First-principles data

a free-standing (110) film of 6 cation layers cut from tetragonal (P42/nmc) Hf0.5Zr0.5O2 (indexed on a 3.6 × 3.6 × 5.2 Å cell, Hf and Zr in alternate planes, 2×1 cell, bare, held to its symmetry) was studied in HSE06 on r²SCAN+rVV10 geometries (remark: this method missed its lab check; keeps its phase only while its symmetry is held; the k-mesh can miss a band edge), where its ionisation energy (from the bulk band edge, mean of both faces) equals 8.89 eV.
a slab model of the orthorhombic Pbcn ZrO2 (100) surface (free-standing, 6 cation layers) (indexed on a 5.0 × 5.6 × 5.2 Å cell, with 2 H2O taken up on each face per 29 Å² cell) was studied in r²SCAN+rVV10 (remark: the same calculation in HSE06 missed its lab check; the Pbcn crystal isn't quite a minimum; sensitive to the arrangement of H; the k-mesh can miss a band edge), where its ionisation energy (from the bulk band edge, mean of both faces) equals 6.24 eV.
Within r²SCAN+rVV10, a slab model of the orthorhombic Pbcn HfO2 (011) surface (free-standing, 7 cation layers) (indexed on a 4.9 × 5.7 × 5.2 Å cell, bare) (remark: not checked against measurements; the k-mesh can miss a band edge) is found to have an ionisation energy (mean of both faces) of 7.46 eV, an electron affinity (mean of both faces) of 2.67 eV and a calculated band gap (counting any surface states) of 4.80 eV.
a free-standing (001) film of 6 cation layers cut from polar orthorhombic (Pca21) ZrO2 (polar axis c, 1×2 cell, with 2 × (OH⁻ added on the positive face and H⁺ added on the negative face), doped with 1 Al for Zr and 1 interstitial H per 53 Å² cell, dopants in the outermost cation layer at the polarization's negative face) was studied in r²SCAN+rVV10 (remark: not checked against measurements; sensitive to the arrangement of H; the k-mesh can miss a band edge), where its ionisation energy (polarization's positive face) equals 6.65 eV, its ionisation energy (polarization's negative face) equals 7.15 eV, its electron affinity (polarization's positive face) equals 2.66 eV, its electron affinity (polarization's negative face) equals 3.16 eV and its calculated band gap (counting any surface states) equals 3.98 eV.